DFT results

Task: estimate the HSE06 result for a neutral Sb-on-In antisite (site 1 of 2) in Pd12In3Sb (P4/mmm) (32-atom cell, from the pure elements) (remark: doubtful: it includes the strain energy of another functional's geometry).
Answer: ΔE_f -0.20 eV

Q: What does r2SCAN give for Ta2Sn (I4/mmm)?
A: The near-Fermi-level density of states (DOS, window half-width ≈ 0.4 eV) is 0.431 states/eV per atom.

Task: estimate the HSE06 result for a V_{O}⁰ center (4-fold site) in Ti₂MgCaO₆ (R3, no. 146) (supercell of 40 atoms).
Answer: average nearest-neighbor outward relaxation at the defect site 0.015 Å and displacement d_max of the most displaced host atom 0.147 Å

Q: What does r2SCAN give for Zr4Cu2Au2AlGa3 (Cmm2)?
A: The Voigt–Reuss–Hill shear modulus is 59.42 GPa, the VRH-averaged elastic modulus E is 153.6 GPa, the mixing enthalpy with respect to P4̄3m Zr₄Au₄AlGa₃ and P4̄3m Zr₄Cu₄AlGa₃ is 13.14 meV/atom, the Poisson's ratio from the Hill-averaged bulk and shear moduli is 0.293, the speed of sound (longitudinal, polycrystalline) is 5.004 km s⁻¹ and the isotropic aggregate V_S is 2.709 km s⁻¹.

Q: What does r2SCAN give for CoRhIrTa (P1̄, no. 2)?
A: The near-Fermi-level density of states (DOS, window half-width ≈ 0.4 eV) is 0.592 states/eV per atom, the Voigt–Reuss–Hill shear modulus is 175.6 GPa, the VRH-averaged elastic modulus E is 440.6 GPa, the Poisson's ratio from the Hill-averaged bulk and shear moduli is 0.254, the speed of sound (longitudinal, polycrystalline) is 5.743 km s⁻¹ and the isotropic aggregate V_S is 3.296 km s⁻¹.

Task: estimate the PET-OMAD-S (machine-learned potential) result for Pt₄MoNb₅W₆ (I4̄2m, no. 121) (remark: doubtful: it relaxed to a cell whose proportions differ from the given one's by over 8%).
Answer: Voigt–Reuss–Hill shear modulus 74.41 GPa, VRH-averaged elastic modulus E 203.2 GPa, frequency of the highest optical mode at Γ in the computed cell 227.5 1/cm, mixing enthalpy with respect to P4̄m2 W₃Mo₃Pt₂ and P4̄m2 W₃Nb₃Pt₂ -5.797 meV/atom, Poisson's ratio from the Hill-averaged bulk and shear moduli 0.365 and speed of sound (longitudinal, polycrystalline) 4.704 km s⁻¹

Task: estimate the r2SCAN result for a neutral Re interstitial in PbReF6 (R-3) (32-atom cell) (remark: doubtful).
Answer: total spin magnetic moment of the cell 9 Bohr magnetons and largest local spin magnetic moment μ_spin 1.758 Bohr magnetons

Task: estimate the vdW-DF3-opt1 result for a Ge_{Si}⁰ center (site 3 of 7) in Sn₄Ge₅Si₇ (Cm, no. 8) (supercell of 32 atoms).
Answer: near-Fermi-level density of states (DOS, window half-width ≈ 0.4 eV) 0.079 states/eV per atom

Q: What does EV93 give for a Sc_{Ru}⁰ center in Ga₂Ru₂Sc (P4/mbm, no. 127) (supercell of 30 atoms)?
A: The near-Fermi-level density of states (DOS, window half-width ≈ 0.4 eV) is 0.518 states/eV per atom.

Task: estimate the LDA result for a Bi_{Sb} center in AlGa₅As₅Sb (Cm, no. 8) (site fraction 1/4) (remark: doubtful: it includes the strain energy of another functional's geometry).
Answer: energy of substitution 0.56 eV

Task: estimate the r2SCAN result for an As_{Au} center in bcc Au (site fraction 1/32).
Answer: near-Fermi-level density of states (DOS, window half-width ≈ 0.4 eV) 0.287 states/eV per atom

Q: What does PBEsol give for Sc₃Te₂S₂ (P1̄, no. 2)?
A: The near-Fermi-level density of states (DOS, window half-width ≈ 0.4 eV) is 0.323 states/eV per atom.

Q: What does r²SCAN+D3(BJ) give for a Ge_{Al} center in AlGa₃Ca (I4mm, no. 107) (site fraction 1/9)?
A: The near-Fermi-level density of states (DOS, window half-width ≈ 0.4 eV) is 0.218 states/eV per atom.

Task: estimate the WC result for an Al_{As}⁰ center in Al₂Ga₂P₃As (Cmm2, no. 35) (32-atom cell, μ_i = μ_i(pure element)) (remark: doubtful: it includes the strain energy of another functional's geometry).
Answer: ΔE_f 3.58 eV

Q: What does LDA give for Al₃Ga₈ (C2/m, no. 12)?
A: The near-Fermi-level density of states (DOS, window half-width ≈ 0.4 eV) is 0.404 states/eV per atom.

Q: What does r2SCAN give for Co substituting for Fe in Ba3NbFe2O9 (P-3m1) (1 in 4)?
A: The lattice parameter a is 5.664 Å, the lattice parameter c is 6.950 Å, the average distance from the dopant site to its 6 nearest neighbors is 2.027 Å and the volume change per atom is -0.829 %.

Q: What does MVS give for a Bi_{As} center in Ag₃AsS₄ (Pmn2₁, no. 31) (25% Bi doping) (remark: doubtful)?
A: The calculated maximum gap around the Fermi energy is 0.935 eV.

Task: estimate the MS1 result for a free-standing 2D crystal of Y₂CI₂ (P3̄m1, no. 164) (2-layer-thick film).
Answer: E_vac − E_VBM 5.22 eV

Q: What does r2SCAN give for ZnMn₂V (P4/mmm, no. 123) (remark: doubtful)?
A: The cell volume per atom is 14.0 Å^3/atom.

Q: What does PBEsol give for WTi₂ (P2₁/m, no. 11)?
A: The calculated electronic band gap is 0.00 eV.

Task: estimate the HSE03 result for ZnCd₂MgTe₄ (P4̄2m, no. 111).
Answer: calculated electronic band gap 1.83 eV

Task: estimate the PBEsol result for the (101̄0) surface of Zn₂Cd₃MgS₆ (P31m, no. 157) (film thickness 12.0 Å).
Answer: surface energy per unit area 0.39 J/m^2

Task: estimate the r2SCAN result for a Nb_{Pt}⁰ center (site 4 of 4) in Pt₉NbZr₂ (P4/mmm, no. 123) (24-atom cell, μ_i = μ_i(pure element)).
Answer: ΔE_f 0.24 eV

Task: estimate the HSE06 result for Zn₈S₃O₂SeTe₂ (Pmm2, no. 25).
Answer: near-Fermi-level density of states (DOS, window half-width ≈ 0.4 eV) 0.059 states/eV per atom